Calculated properties

formula; symmetry; functional; ΔE relative to Pmn21 [meV per atom]
BeCdO2; P-4m2; r2SCAN; 93.14